According to HSE, RhAgNiAl5 (space group P3m1) has a calculated band-gap energy of 0.00 eV.